Within PET-MAD-S 1.6 (machine-learned potential), ordered Ta₀.₂Nb₀.₈N (Cm) (uniaxial strain ε = -3% along [001]) is found to have a strain energy of 16.68 meV atom⁻¹ and a stress along the uniaxial loading direction (positive for tension) of -16.77 GPa.

Within PET-OMat-S (machine-learned potential), ordered PbGe₀.₅Si₂.₅ (Cmm2) (uniaxial strain ε = +1.6% along [001]) is found to have a strain energy of 0.921 meV atom⁻¹ and a stress along the uniaxial loading direction (positive for tension) of 0.813 GPa.

MgCdZnO₃ (Cm) ((001) plane strained biaxially by +1.5%) was studied in SevenNet-l3i5 (machine-learned potential), where its strain energy equals 2.563 meV atom⁻¹ and its average of the two in-plane principal stresses (tension taken as positive) equals 1.967 GPa.

Within SevenNet-l3i5 (machine-learned potential), Zn4GeSiO8 (I-4) (+1.2% shear strain between [001] and [100]) is found to have a strain energy of 0.331 meV atom⁻¹ and a shearing stress (τ) of 0.725 GPa.

Within SevenNet-l3i5 (machine-learned potential), Bi₂MnFeO₆ (R3) ((0001) plane strained biaxially by -3%) is found to have a strain energy of 9.100 meV atom⁻¹ and an average of the two in-plane principal stresses (tension taken as positive) of -5.426 GPa.

Within PET-OMAD-S (machine-learned potential), AuSn8Sb (C222) (+3% biaxial strain in the (100) plane) is found to have a strain energy of 7.814 meV atom⁻¹ and an average of the two in-plane principal stresses (tension taken as positive) of 1.462 GPa.

HfSSe (R3m) (uniaxial strain ε = -1% along [11̄00]) was studied in PET-MAD-S 1.6 (machine-learned potential), where its strain energy equals 0.659 meV atom⁻¹ and its stress along the uniaxial loading direction (positive for tension) equals -0.815 GPa.

YBiTe₃ (R3m) ((0001) plane strained biaxially by +1.6%) was studied in MACE-MPA-0+D3(BJ) (machine-learned potential), where its strain energy equals 3.335 meV atom⁻¹ and its average of the two in-plane principal stresses (tension taken as positive) equals 0.988 GPa.

Within MEAM (force field), CoAl (R3̄m) ((0001) plane strained biaxially by -1%) is found to have a strain energy of 1.111 meV atom⁻¹ and an average of the two in-plane principal stresses (tension taken as positive) of -1.309 GPa.

Within MACE-MPA-0 (machine-learned potential), ordered WGe₀.₅Si₁.₅ (I4₁md) (uniaxial strain ε = -1% along [001]) is found to have a strain energy of 2.261 meV atom⁻¹ and a stress along the uniaxial loading direction (positive for tension) of -5.239 GPa.

Pt₂Ni₃Cu₅ (C2/m) (uniaxial strain ε = -3% along [100]) was studied in PET-OMat-S (machine-learned potential), where its strain energy equals 7.721 meV atom⁻¹ and its stress along the uniaxial loading direction (positive for tension) equals -6.657 GPa.

Within PBE, GeSiN₂O (Cm) (+3% axial strain along [010] at fixed cross-section) (remark: doubtful) is found to have a strain energy of 8.184 meV atom⁻¹.

21R-SiC (uniaxial strain ε = -3% along [11̄00]) was studied in MACE-MPA-0 (machine-learned potential), where its strain energy equals 12.16 meV atom⁻¹ and its stress along the uniaxial loading direction (positive for tension) equals -12.33 GPa.

ordered ZnGe₀.₅Si₀.₅N₂ (P2₁) (-3% axial strain along [100] at fixed cross-section) was studied in PBE, where its strain energy equals 10.76 meV atom⁻¹ and its stress along the uniaxial loading direction (positive for tension) equals -10.26 GPa.

LaIrIn₅ (P4/mmm) ((001) plane strained biaxially by +0.8%) was studied in PET-MAD-S 1.6 (machine-learned potential), where its strain energy equals 1.014 meV atom⁻¹ and its average of the two in-plane principal stresses (tension taken as positive) equals 0.842 GPa.

Within PBEsol, LiLaIn₆ (P4/mmm) (uniaxial strain ε = +3% along [110]) (remark: doubtful: the k-mesh, or the interpolation on it, may be too coarse) is found to have a strain energy of 2.122 meV atom⁻¹ and a stress along the uniaxial loading direction (positive for tension) of 1.292 GPa.